First-principles data

compound & case & functional & mean bond length from Pb to the ligand's ring N [Å] & mean bond length from Pb to water [Å] & number of hydrogen bonds donated to the outer waters & number of hydrogen bonds accepted from the outer waters \\
\hline
aqueous-phase [Pb(CH2N5)(H2O)4]+ & roughly square pyramidal, singlet, ligand bound by 1 ring N; ligand, in any protonation state: 5-aminotetrazolate & B3LYP-D4/C-PCM with 12 explicit outer waters & 2.503 & 2.612 & 6 & 6 \\